With HSE06 on r²SCAN geometries, we obtain for an In atom (bonded to 5 O; 3.18 Å from the defect) at interstitial H (charge -1; as a hydroxyl; nearest metals Zn at 2.5 Å, Ga at 2.6 Å, In at 2.8 Å, In at 2.9 Å and In at 3.0 Å) in a-In–Ga–Zn–O with cation ratio In:Ga:Zn = 2:3:1 (remark: such values missed their lab check, which had only other elements; a learned potential made the glass; metals trap two of the electrons, and in HSE06 such forms are almost never as stable as charge +1; includes a lasting rearrangement of the glass) a quadrupole coupling C_Q of ¹¹⁵In of -335 MHz. With PBEsol, we obtain for the solute element Mn at the (110)-oriented free surface of Mo in No. 229 (unreconstructed, with the step along [1-11], on the vicinal (5 4 -1) surface with terraces 11.5 Å wide, one Mn per 8.1 Å of step, with Mn attached to the step as an adatom) a magnetic moment of Mn of 3.5 μB. With rev-vdW-DF2, we obtain for an adatom of Au on free-standing monolayer MoS2 (2H) under 2% biaxial compression (remark: not checked against measurements) a binding energy of the free neutral atom to the sheet (positive if bound) of 0.89 eV. With r²SCAN+rVV10, we obtain for planar-constrained hexagonal h-GaN with 8.33% of the cations replaced by Lu (clamped to the wurtzite phase's (0001) plane at +2% biaxial strain, one quasi-random Ga44Lu4N48 cell) an effective coordination number of Ga of 3.2, a mean bond length of Ga of 1.893 Å, an effective coordination number of Lu of 4.4, a mean bond length of Lu of 2.155 Å, an effective coordination number of N of 3.1 and a mean bond length of N of 1.902 Å. With rev-vdW-DF2//r²SCAN+rVV10, we obtain for the reaction O-H* + Hf(OiPr)4 → O-Hf(OiPr)3* + iPrOH (Hf(OiPr)4 = tetraisopropoxohafnium) at a full inhibitor layer of bis(dimethylamino)dimethylsilane (bound by SiMe2(NMe2)2 + H* → SiC4H12N* + C2H7N; 2.1 per nm²), less one molecule per cell, on amorphous SiO2 with 4.1×10¹⁴ OH/cm² (1.45 nm² cell) (remark: not checked against measurements; an unconfirmed saddle; one patch of a glass that a learned potential made; the reference layer relaxed to a lower form; the slab has a lower form) a transition-state energy (relative to the separated reactants) of -0.75 eV and a shift of the transition-state energy by the inhibitor (inhibited less uninhibited surface, each at its best site) of 0.42 eV. With LAK ΔSCF on r²SCAN geometries, we obtain for a metal with a share of the trapped electrons at interstitial H (charge -1; with two electrons trapped on metals) in a-InGaZnO4 obtained at a quenching rate of 270 K ps⁻¹ (remark: not checked against measurements; a learned potential made the glass; without the cell's charged background, about 0.2 eV higher per unit of positive charge; most sites may ionize in a larger cell; some sites include a lasting rearrangement of the glass; most sites are probably less stable than at charge +1) a core-level Zn 2p binding-energy shift (relative to its element's mean in the defect-free film, mean over 7 sites where that is Zn) of -0.29 eV, a core-level Zn 2p binding-energy shift (relative to its element's mean in the defect-free film, lowest of 7 sites where that is Zn) of -0.72 eV and a core-level Zn 2p binding-energy shift (relative to its element's mean in the defect-free film, highest of 7 sites where that is Zn) of 0.35 eV. Calculations on the gas-phase reaction CdMe2 → CdMe + Me with a collision-limit estimate on r²SCAN-D4//PBE0-D3(BJ) (remark: not checked against measurements) yield a log10 of an upper bound on the high-pressure rate constant in s⁻¹ (200 °C) of -8.2, a log10 of an upper bound on the high-pressure rate constant in s⁻¹ (300 °C) of -3.6 and a log10 of an upper bound on the high-pressure rate constant in s⁻¹ (400 °C) of -0.4. With PBEsol, we obtain for the band of the symmetric N-H stretch of weakly hydrogen-bonded NH2 bonded to Si (3 modes per cell) at the reacting site before the step N-H* + Hf(OMe)4 → N-Hf(OMe)3* + MeOH on (0001) surface of β-Si3N4 bearing 6.0 NH2 and 6.0 NH per square nanometer (1.5 nm² cell) (remark: such values missed their lab check in r2SCAN+rVV10) a harmonic wavenumber (intensity-weighted mean) of 3367 cm-1. With r²SCAN+rVV10, we obtain for Ge substituting for In (Ge_In) in zinc-blende InSb a Bader charge of the Ge atom (defect charge +1) of 0.08 e. With PBE0-D3(BJ)/SMD//B3LYP-D4, we obtain for the aqueous cleavage of the Ti-N bond of Ti(OOH)(OH)2-NHTi(OH)3 (a cluster model of titanium nitride in peroxide) by HCl (3 further explicit waters, etchant at 1 mol/L, its parts already together, a path on which the metal first binds the new group) (remark: this method missed its lab check; includes the metal's uptake of water; the metal may hold too few waters; forms with a further bridge, which can be much lower, were left out) a Gibbs energy of the reactant complex relative to the separated reactants (25 °C) of -20.0 kJ/mol, a Gibbs energy of the first transition state relative to the separated reactants (Ti-Cl forms, 25 °C) of 20.8 kJ/mol, a Gibbs energy of the intermediate relative to the separated reactants (with the bond whole and a new group other than water on the metal, 25 °C) of -15.6 kJ/mol, a Gibbs energy of the second transition state relative to the separated reactants (Ti-N breaks, 25 °C) of 9.5 kJ/mol and a Gibbs energy of the product complex relative to the separated reactants (25 °C) of -64.1 kJ/mol. With r²SCAN with HSE06 band edges + a polaron self-interaction correction, we obtain for Gd on Zr's site in ZrSiO4 in I41/amd (remark: the host's gap may be too narrow; this method missed its lab check; 4f levels left out) a transition level above valence band (0/-1) of 0.80 eV and a transition level below conduction band (0/-1) of 5.65 eV. With rev-vdW-DF2//r²SCAN+rVV10, we obtain for the removal of one surface atom as HfBr4(g) on hydroxylated monoclinic HfO2(001) with a bridging OH coverage of 7.6 per nm², in which 5.7 OH per nm² have been replaced by Br (1.05 nm² cell) (remark: not checked against measurements; an upper bound) a removal energy (at the easiest site found, with any ligands taken from the surface) of 3.31 eV. Calculations on aqueous AlCl2(H2O)-AsH2 (before any attack on the bond shown by the dash) with ωB97M-V/SMD//B3LYP-D4 yield a Al-As Wiberg bond order (bond to the leaving group) of 0.90, an intrinsic atomic orbital charge on the central Al of 0.99 e, an intrinsic atomic orbital charge on the leaving As of -0.24 e, a HOMO energy of -8.731 eV and a LUMO energy (may be a diffuse state) of 0.503 eV. With scalar-relativistic LDA, we obtain for an isolated pair of neutral B and Ge atoms (lowest electronic state found, relative to the separate atoms) (remark: not checked against measurements) an interaction energy (0.1 Å apart) of 11152.5 eV, an interaction energy (0.125 Å apart) of 7728.9 eV, an interaction energy (0.15 Å apart) of 5585.5 eV, an interaction energy (0.2 Å apart) of 3167.9 eV, an interaction energy (0.25 Å apart) of 1962.9 eV and an interaction energy (0.3 Å apart) of 1309.4 eV. With HISS + transition-state theory with a kT/h prefactor, we obtain for a regular Ge-Ge bond near the interface of GeO2 on Ge(001) (1.1 Å into the Ge from interface 1, total charge 0, reaction: among the atoms of Ge-Ge + NH3, a step that breaks Ge-Ge, Ge-Ge, Ge-N and N-H and forms Ge-H, Ge-N and Ge-H) (remark: one path at one site in one model; a more direct path may be much lower; not checked against measurements) a log10 of the zero-point-corrected forward rate per second (at 125 °C) of -27.2, a log10 of the zero-point-corrected forward rate per second (at 400 °C) of -10.6, a log10 of the zero-point-corrected reverse rate per second (at 125 °C) of 6.2 and a log10 of the zero-point-corrected reverse rate per second (at 400 °C) of 9.1. With HSE06, we obtain for Ti substituting for Si (Ti_Si) in 4H-SiC (on the 2a site with 4 C neighbours at a mean 1.88 Å, with the pure elements as reservoirs) (remark: a hybrid suits this metal reservoir poorly; not checked against measurements) a formation energy with Fermi level in mid gap of 0.93 eV, a most stable charge with Fermi level in mid gap of 0.00 e, a formation energy with Fermi level at valence band top (charge 0) of 0.93 eV and a formation energy with Fermi level at valence band top (charge -1) of 3.88 eV. With r²SCAN with HSE06 band edges, we obtain for a substitutional Fe atom (Fe_Ge) in diamond-cubic Ge (remark: a further charge may be stable; a charge may not be stable; this method missed its lab check) a lowest stable charge of -2 e. With RPBE//rev-vdW-DF2, we obtain for the reaction Ru(tmm)(CO)3* + O* → Ru(tmm)(CO)2* + CO2* on Ru(10-15) (tmm: trimethylenemethane) (remark: the path may rise further; only an estimate, as no saddle converged) an activation barrier from the separately adsorbed reactants of 1.41 eV. Calculations on EtCpH adsorbed on Ru/Si-terminated CsCl-type RuSi(110) (EtCpH: 1-ethylcyclopentadiene) with rev-vdW-DF2 yield a zero-point energy change on adsorption of 0.02 eV, a net Bader charge on the adsorbate of -0.22 e, a work function change on adsorption (one adsorbate per 0.97 nm²) of -1.11 eV and a highest harmonic wavenumber of the adsorbate of 3092 cm-1. With rev-vdW-DF2, we obtain for an acetylacetonate adlayer on the Co/Si-terminated CoSi(100) slab (1.17 nm² cell, acac: acetylacetonate) (remark: not checked against measurements) a mean formation energy per adsorbate (0.9 per nm², against CH4(g), H2O(g) and H2(g)) of 3.60 eV, a mean formation energy per adsorbate (1.7 per nm², against CH4(g), H2O(g) and H2(g)) of 3.56 eV, a mean formation energy per adsorbate (2.6 per nm², against CH4(g), H2O(g) and H2(g)) of 4.09 eV, a mean formation energy per adsorbate (3.4 per nm², against CH4(g), H2O(g) and H2(g)) of 4.33 eV, a mean formation energy per adsorbate (4.3 per nm², against CH4(g), H2O(g) and H2(g)) of 4.65 eV and a mean formation energy per adsorbate (5.1 per nm², against CH4(g), H2O(g) and H2(g)) of 5.02 eV. With r2SCAN, we obtain for a freestanding 1.89-nm-thick (110)-oriented thin film of RhAl in No. 221 (9 atomic layers) a density of states at the Fermi level of 0.264 states/(eV atom). Calculations on a C atom (bonded to 3 H and N; one of 2 alike) of intact adsorbed 1,3-dimethylimidazol-2-ylidene on bare W(110) (coverage 0.88 per nm²) with PBEsol ΔSCF on r²SCAN+rVV10 geometries (remark: not checked against measurements) yield a core-level C 1s binding-energy shift (relative to C bonded to 3 H and N in gaseous IMe, after adding the adsorbate-free surface's work function) of -0.79 eV. Calculations on the anatase polymorph of TiO2 with substitution of 1 Ti by Ta and 1 O by N in every 16 formula units (lowest arrangement found, stress-free, space group Pm, the ideal anatase cell's axes a ≤ b, single domain at 0 K and fixed strain) with LDA (remark: the same calculation in r2SCAN+rVV10 missed its lab check) yield a mean static permittivity of 44.7, a static permittivity along a of 51.2, a static permittivity along b of 55.9 and a static permittivity along c of 26.9. With transition-state theory on HSE06-D3(BJ)//r²SCAN+rVV10, we obtain for the reaction [C2H3O2]* + Mo(CO)6 → [C2H3O2]Mo(CO)5* + CO at a full inhibitor layer of acetic acid (bound by AcOH + OH* → C2H3O2* + H2O; 5.4 per nm²) on amorphous Al2O3 with 7.2×10¹⁴ OH/cm² (1.11 nm² cell, gas at 10 Pa) (remark: not checked against measurements; one patch of a glass that a learned potential made; the reference layer relaxed to a lower form; the slab has a lower form; with estimated vibrations) a log10 of the net rate per site in s⁻¹, ignoring competing reactions (150 °C) of -9.3, a log10 of the net rate per site in s⁻¹, ignoring competing reactions (250 °C) of -7.5 and a log10 of the net rate per site in s⁻¹, ignoring competing reactions (350 °C) of -6.2. With CCSD(T)//PBE0-D3(BJ), we obtain for the gas-phase reaction ScBr3 + H2O → ScBr2(OH) + HBr (remark: not checked against measurements; the saddle lies below the separated products; the reactants first form a complex; the barrier from the reactants' complex may be much higher) an activation enthalpy at 298 K (one step, from separated reactants) of -32.0 kJ/mol. Calculations on F-doped Σ3 (112)[1-10] symmetric tilt grain boundary of fcc Ir (one solute atom per 0.72 nm²) with r2SCAN (remark: only its sign was checked against measurements) yield a Rice-Wang change in the work of separation per solute atom (negative if embrittling) (solute left where the cleavage finds it) of -1.77 eV and a change in the work of separation per area (solute left where the cleavage finds it) of -0.39 J/m². Calculations on Cr in an interstitial position (Cr_i) in t-ZrO2 (in the growth that favours it most, with chemical potentials relative to the elements of 0 eV for Cr) with r²SCAN with HSE06 band edges (remark: a lower state may be missing; an unsure finite-size correction; not checked against measurements) yield a formation energy with Fermi level at valence band top (charge +5) of -11.39 eV and a formation energy with Fermi level at valence band top (charge +4) of -9.97 eV. Calculations on gaseous Fe(PF3)2⁻ (quartet, anion of: bis(trifluorophosphine)iron) with ωB97X-D3(BJ) yield a zero-point energy of 0.535 eV. With r²SCAN + transition-state theory with a kT/h prefactor, we obtain for dangling bond on a silicon atom with two Si and one O nearest neighbors, in the vicinity of the HfO2/Si(001) interface (0.4 Å into the Si from interface 1, the upper (001) face of Si against HfO2, total charge 0, reaction: Si• + HF → Si-F + H) (remark: one path at one site in one model; the released atom ends up bonded, not free; an end point may not be fully relaxed; more than one step, with one saddle converged; the reactants have a lower arrangement; not checked against measurements) a log10 of the zero-point-corrected forward rate per second (at 125 °C) of 10.2 and a log10 of the zero-point-corrected forward rate per second (at 400 °C) of 11.6. Calculations on the appearance of S⁺ from gaseous MoSF4 under electron impact (co-products: MoF4 + 2 e⁻) with B2GP-PLYP-D3(BJ)//ωB97X-D3(BJ) (remark: not checked against measurements) yield a thermochemical threshold energy at 0 K of 14.37 eV. Calculations on the band of the Si-H stretch of SiH bonded to three Si (3 modes per cell) at the reacting site before the step SiHCl3(g) → SiCl3* + H* (at two bonded surface atoms (bare Si and bare Si)) on otherwise H-covered Si(110) (1.3 nm² cell) with r²SCAN+rVV10 yield a harmonic wavenumber of the band's lowest mode of 2132 cm-1 and a harmonic wavenumber of the band's highest mode of 2142 cm-1. Calculations on Ru(0001)/TiN(111)(7 atomic planes, N-terminated, rock salt)/Ru(0001), with hcp Ru on both sides (listed from the bottom up, matched at 9:7:9 surface cells, strained by up to 1.6%, each crystal's close-packed rows turned from the last one's by 19° then 19°) with r2SCAN (remark: an idealized interface) yield a net Bader charge per area of the lower Ru of 4.6 e/nm², a net Bader charge per area of the TiN of -9.2 e/nm² and a net Bader charge per area of the upper Ru of 4.6 e/nm².